Calculated properties

crystal & space group & theory & E$_f$ [eV per atom] \\
\hline
Co2Ni2Pt7 & P-1 & r2SCAN & -0.11 \\